TiPt4Al (Cmmm), +1% biaxial strain in the (001) plane; DFT-r2SCAN; min. optical phonon freq. at Γ (imag. as negative): 56.04 cm^-1